{"compound": "tetragonal Cu3Hg2Ga3Si4Te16", "space_group": "No. 81", "system": "temperature: 600, bands: hse06, carriers: electrons, doping: 19", "method": "phonons at Γ and the response to a field (r2SCAN)", "AMSET input static dielectric constant ε_0": 13.2, "ħω_po [meV]": 15}
{"compound": "hexagonal La2Y", "space_group": "No. 194", "method": "isotropic Eliashberg theory in PBEsol", "T_c (isotropic Migdal–Eliashberg) [K]": 9.4}